{"compound": "CsCl-type FeV", "system": "-3% (001) biaxial strain, out-of-plane dimension fixed", "method": "DFT (LDA)", "N(E) within ~0.2 eV of E_F [states/eV per atom]": 1.517, "mean Fermi velocity ⟨v_F⟩ [10⁵ m/s]": 2.640, "degree of spin polarisation around E_F [%]": 47.66, "maximum site-projected spin moment [μB]": 0.570, "direction-averaged in-plane stress σ_ip (positive for tension) [GPa]": -18.83, "experiment": "unstrained FeV (CsCl type, ordered, Pm-3m): ordered moment 1.14 μB (for Fe, approximate, derived from sublattice moments of 80% ordered sample)"}
{"compound": "Pd₄AgGaP", "space_group": "P4/mmm", "system": "in the Pd₄CuGaP lattice", "method": "r²SCAN+D3(BJ)", "N(E) within ~0.2 eV of E_F [states/eV per atom]": 0.441}
{"compound": "Zr₂HfGa₅", "space_group": "I4mm", "method": "optB88-vdW", "N(E) within ~0.2 eV of E_F [states/eV per atom]": 0.440}
{"compound": "Ta2Nb2CN", "space_group": "P3m1", "system": "-1% biaxial strain in the (11-20) plane", "method": "AM05", "N(E) within ~0.2 eV of E_F [states/eV per atom]": 0.367, "strain energy E_s [meV per atom]": 4.602, "direction-averaged in-plane stress σ_ip (positive for tension) [GPa]": -5.429}